Simulation summary

According to r2SCAN meta-GGA, FeIr2Al3 (P4/mmm, no. 123) has a hydrostatic bulk modulus of 233 GPa.

According to r2SCAN meta-GGA, LaCu3P2 (C2/m, no. 12) has a mean Bader basin volume (La) of 21.2 Å³, a mean Bader basin volume (Cu) of 12.4 Å³ and a mean Bader basin volume (P) of 20.1 Å³.

According to r2SCAN meta-GGA, Mg6Pd2Cu (P-3m1, no. 164) has a resistivity times mean free path along worst axis of 11.4 ×10⁻¹⁶ Ω m².

At the r²SCAN+rVV10 level, Rb2US4 (I4/mmm, no. 139) shows a nearest neighbours (U–S) of 2.45 Å and a nearest neighbours (Rb–S) of 3.34 Å.